DFT results

Calculations on Sr2BaAs2 (space group P-3m1) with HSE06 yield a ⟨d⟩ from the As site to its 7 NNs of 3.305 angstrom.